Calculated properties

The reaction O-WF5* + H2O + H2O → O-WF4(OH)* + HF + H2O (co-reactant's ligand exchange; following O-H* + WF6 → O-WF5* + HF; the grafted W is bonded to one O of the surface) on α-cristobalite SiO2(101) surface with a single-silanol density of 4.9 nm⁻² (1.63 nm² surface cell) was studied in r2SCAN+rVV10 (remark: not checked against measurements), where its co-adsorption energy of both molecules before reaction (negative if bound) equals -1.41 eV, its reaction energy (from the separated reactants to the separated products) equals 0.07 eV, its reaction energy (from the separated reactants to the separated products, at the best site found) equals -0.03 eV, its reaction energy (from the separated reactants to the adsorbed products, before desorption) equals -1.37 eV and its desorption energy of both gaseous products equals 1.44 eV.
The etch step (*Si)Si(OH)3 + H2O(g) + NH3(g) → *SiH + NH3(g) + Si(OH)4(g) (H2O breaking the last Si-Si back bond, with NH3 as the proton's relay; once the site has reacted with 2 H2O) on Si(100)-(2×1):H with one H on each dimer atom (1.18 nm² surface cell) was studied in ωB97M-V//r2SCAN+rVV10 (remark: not checked against measurements), where its co-adsorption energy of both molecules before reaction (negative if bound) equals -0.92 eV, its reaction energy (from the separated reactants to the separated products) equals -1.09 eV, its reaction energy (from the separated reactants to the adsorbed products, before desorption) equals -1.80 eV and its desorption energy of both gaseous products equals 0.71 eV.